tetragonal Ba2Na3Se2Te2 (I4/mmm) was studied in hybrid DFT (HSE06), where its calculated electronic band gap equals 0.00 eV.

Within DFT (LDA), monoclinic Au3Sc3S3Te2Se (Cm) (remark: doubtful: it includes the strain energy of another functional's geometry) is found to have a formation energy of -0.98 eV/atom.